Task: estimate the optPBE-vdW result for Mo2NiRu3 (11-20) [P-6m2, No. 187] (slab thickness = 8.2 Å).
Answer: net magnetic moment μ 0.04 μ_B/atom

Q: What does WC give for AuCMn2 (11-20) [R-3m, No. 166] (slab thickness = 7.2 Å)?
A: The net magnetic moment μ is 1.30 μ_B/atom.

Q: What does HSE give for fluorite neptunium dioxide?
A: The net magnetic moment μ is 1.00 μ_B/atom.

Task: estimate the PBEsol+SOC result for CuSb2Sm (100) [P4/nmm, No. 129] (slab thickness = 4.3 Å).
Answer: net magnetic moment μ 1.44 μ_B/atom

Q: What does SOGGA give for a (010) film of Ba3Cu2O5 (about 8 Å thick (on the ordered crystal's own axes), with Pb for the outermost Ba)?
A: The net magnetic moment μ is 0.05 μ_B/atom.

Task: estimate the DFT-LDA result for RbKMoCl4Br2 [C2].
Answer: net magnetic moment μ 0.22 μ_B/atom

Q: What does GGA-PBEsol give for a (111)-oriented film of CmPd3 (thickness ≈ 7 Å) (remark: not the ground state)?
A: The net magnetic moment μ is 1.77 μ_B/atom.

Q: What does r²SCAN give for Cr2O6Te (001) [P42/mnm, No. 136] (slab thickness = 4.6 Å)?
A: The net magnetic moment μ is 0.67 μ_B/atom.

Task: estimate the LDA+U result for UV2O6 [P-31m].
Answer: net magnetic moment μ 0.44 μ_B/atom

Q: What does r²SCAN give for VGaO3 [Cmcm] (remark: not the ground state)?
A: The net magnetic moment μ is 0.40 μ_B/atom.

Task: estimate the LDA+SOC result for the (11-20) surface of Cs2NaMnH6 [P-3m1] (9.3 Å film).
Answer: net magnetic moment μ 0.20 μ_B/atom

Q: What does GGA-PBEsol give for CrN5Nb4 (001) [I4/m, No. 87] (slab thickness = 6.5 Å)?
A: The net magnetic moment μ is 0.22 μ_B/atom.

Q: What does HSEsol give for MoFe2Pt3 [P4/mmm]?
A: The net magnetic moment μ is 1.24 μ_B/atom.

Q: What does GGA-PBEsol give for Fe5Rh3 [Im-3m, No. 229]?
A: The net magnetic moment μ is 2.23 μ_B/atom.

Task: estimate the GGA-PBEsol result for the (10-10) surface of FrMnBr3 [P63/mmc] (19.8 Å film) (remark: not the ground state).
Answer: net magnetic moment μ 1.00 μ_B/atom

Task: estimate the HSE result for Ba2MnSe6Ti (10-10) [P-3m1, No. 164] (slab thickness = 18.0 Å) (remark: not the ground state).
Answer: net magnetic moment μ 0.30 μ_B/atom

Q: What does GGA-PBEsol give for Fe2NiSe4 (001) [C2/m, No. 12] (slab thickness = 15.6 Å)?
A: The net magnetic moment μ is 0.40 μ_B/atom.

Q: What does HISS give for the (10-10) surface of TaCrN [P31m] (13.1 Å film)?
A: The net magnetic moment μ is 0.82 μ_B/atom.

Q: What does BEEF-vdW give for the (100) surface of FeTi2Si2 [P4/mbm] (12.0 Å film)?
A: The net magnetic moment μ is 0.25 μ_B/atom.

Task: estimate the GGA-PBEsol result for paramontroseite vanadium dioxide (100) (slab thickness = 4.6 Å).
Answer: net magnetic moment μ 0.33 μ_B/atom

Q: What does r²SCAN give for rhombohedral lanthanum cobalt manganite (11-20) (slab thickness = 5.5 Å)?
A: The net magnetic moment μ is 0.60 μ_B/atom.

Task: estimate the PBEsol+SOC result for AsFe3 (10-10) [P63/mmc, No. 194] (slab thickness = 13.0 Å).
Answer: net magnetic moment μ 1.62 μ_B/atom

Task: estimate the r²SCAN result for Br6MnTl2 [Fm-3m, No. 225].
Answer: net magnetic moment μ 0.33 μ_B/atom

Task: estimate the GGA-PBEsol result for a (10-10) film of TaCrAlC (about 8 Å thick (on the ordered crystal's own axes), with Ti for the outermost Al) (remark: doubtful).
Answer: net magnetic moment μ 0.14 μ_B/atom